DFT (r2SCAN) run on RuAl₃ (P4₂/mnm) finished: E_f = -0.53 eV/atom
PBE+U run on ScMn₃B₄O₁₂ (R32) finished: E_f = -2.59 eV/atom
WC run on Sn₃GeO₈ (Cmmm) (remark: doubtful: it includes the strain energy of another functional's geometry) finished: E_f = -1.71 eV/atom
LAK run on Ge6SSe2Te3 (C2/m) (remark: doubtful: it includes the strain energy of another functional's geometry) finished: E_f = 0.08 eV/atom
SevenNet-0 (machine-learned potential) run on Hf2Au3Ga3 (Amm2) (remark: doubtful: it relaxed to a cell whose proportions differ from the given one's by over 8%) finished: E_f = -0.44 eV/atom
DFT (PBE) run on NbWTe₄ (P6̄m2) (remark: doubtful: it includes the strain energy of another functional's geometry) finished: E_f = -0.20 eV/atom
DFT (PBEsol) run on GaFeO₃ (R3̄) (remark: doubtful: it includes the strain energy of another functional's geometry) finished: E_f = -1.71 eV/atom
DFT (LDA) run on Si2C3 (R3m) (remark: doubtful: it includes the strain energy of another functional's geometry) finished: E_f = 0.41 eV/atom